{"compound": "CdHf6N4", "space_group": "No. 63", "method": "r²SCAN", "bulk modulus K [GPa]": 203}
{"compound": "Pt8Ga7Sn8Te", "space_group": "F-43m", "method": "r²SCAN", "bulk modulus K [GPa]": 112}